First-principles data

compound  functional  remark  log10 solute diff. coeff. (cm2/s)
Sb dissolved in Ir at 700°C under +0.5 GPa  PBEsol barriers and modes in the five-frequency model  positive pressure is hydrostatic tension  -23.53